First-principles data

We ran DD-r2SCANH on monoclinic C4HN5 (P21/c) (biaxially strained by +0.8% in the (010) plane) and found that its theoretical lowest direct band-gap energy E_dir is 6.947 eV.